Computed values

Formula & Symmetry & Case & Functional & Result \\
\hline
cubic platinum germanide PtGe & F-43m & - & DFT-r2SCAN & electronic density of states near the Fermi level (within about 0.2 eV) 0.408 states/eV per atom; average band velocity magnitude at E$_{F}$ 9.883 10⁵ m/s \\
alpha-HFeO$_{2}$ & - & ε_[100] = +0.5%, uniaxial & DFT-PBE & longest Fe–X distance (X = first-shell neighbor) 2.163 Å; average strain perpendicular to the loading direction -0.153 % \\
tetragonal zinc nitride ZnN$_{2}$ & I4/mmm & - & DFT-PBEsol & ρ 3.097 g/cm3; ⟨d$_{NN}$⟩ 1.381 Å; unit cell dimension a 4.635 Å; c 4.662 Å; mean distance between the zinc site and the 10 closest atoms 2.932 Å \\
cubic Pt-Ga compound PtGa$_{2}$ & Fm-3m & lattice fixed to that of PtSn$_{2}$ & DFT-PBE & electronic density of states near the Fermi level (within about 0.2 eV) 0.446 states/eV per atom; average band velocity magnitude at E$_{F}$ 7.854 10⁵ m/s; G$_{VRH}$ 9.91 GPa; E$_{Hill}$ 23.49 GPa; c$_{11}$ 34.71 GPa; c$_{12}$ 1.32 GPa \\